Calculated properties

Task: estimate the DD-PBE0 on HSE06 geometries result for a nearest-neighbor Fe$_\text{Ga}$–Ge$_\text{Ga}$ pair in wurtzite GaN (#186) (charge +1, spin 5/2, about Cs symmetry, nucleus: Ga with 4 N at 1.93 to 1.99 Å, 3.18 Å from the atom with the most spin, mean of 2 alike).
Answer: quadrupole coupling eQVzz/h of ⁶⁹Ga 12.6 MHz and net spin on the atom (in its Voronoi cell) 0.010 electrons

Q: What does r2SCAN on HSE06 geometries give for Al on Ga's site next to Mg on Ga's site in beta-Ga2O3 (C2/m) (charge +1, spin 1, on the Ga site with 6 O at a mean 2.00 Å and the Ga site with 6 O at a mean 2.00 Å, about C1 symmetry, nucleus: Ga with 6 O at 1.93 to 2.11 Å, 2.11 Å from the atom with the most spin)?
A: The quadrupole coupling eQVzz/h of ⁶⁹Ga is 17.8 MHz and the net spin on the atom (in its Voronoi cell) is -0.007 electrons.